DFT results

crystal & case & theory & remark & result \\
\hline
Si substituting for Co at the Σ5 (310)[001] symmetric tilt grain boundary in fluorite CoSi2 & segregant areal density 1.12 nm^-2 & LAK + Landauer transport & the same calculation in r2SCAN missed its lab check on pure metals' clean boundaries; a lower structure may exist; may not be converged & Δγ_GB (specific resistance change from the clean GB) 0.36 fΩ m²; specific resistance 2.84 fΩ m²; mean electron reflectivity 69.1 %; Landauer conductance per unit area 0.2434 ×10¹⁵ S/m² \\
wurtzite Zn0.67Mg0.33O with Sr on 4.17% of the cation sites & stress-free, one quasi-random Zn30Mg16Sr2O48 cell & r2SCAN+rVV10 & - & density (ρ) 4.749 g/cc; effective polar phonon wavenumber perpendicular to c 432 1/cm; effective frequency of polar phonons polarised along c 393 1/cm \\
an isolated pair of neutral He and Zr atoms & lowest electronic state found, relative to the separate atoms & scalar-relativistic Hartree-Fock & not checked against measurements & energy relative to the separated atoms at R = 2.2 Å 0.243 eV; energy relative to the separated atoms at R = 2.4 Å 0.181 eV \\
otherwise hydrogen-covered (000-1) face of 4H-SiC with bilayer steps & reaction Si2H6(g) → SiH3* + SiH3* (dissociative adsorption) at two neighbouring atoms of a step's edge (bare Si and bare Si), A = 2.62 nm² per surface cell & HSE06-D3(BJ)//r2SCAN+rVV10 & not checked against measurements; a structure isn't fully relaxed; its electronic state is in doubt & reaction energy relative to the separated reactants -3.16 eV \\